We ran hybrid DFT (HSE06) on a Zr-on-Ga substitution paired with a Ga vacancy in β-gallium sesquioxide (C2/m) (on the Ga site with 4 O neighbours at a mean 1.84 Å and the Ga site with 4 O neighbours at a mean 1.84 Å, net spin 1 μB at charge +1 and 2 μB at charge 0, in a metastable form at charge +1) (remark: it has rearranged away from the named sites; one charge is never the lowest (negative U); may be a broken-symmetry spin state; the carrier's state changes on the way, so the curve is extrapolated; its two charges lie on unlike sites; from an extrapolated curve; such barriers missed their lab check, and real ones can be far lower) and found that its classical electron-capture energy barrier from the crossing of the configuration-coordinate curves, initial charge +1 is 0.86 eV and its activation barrier for capture of an electron at charge +1, Marcus model is 1.26 eV.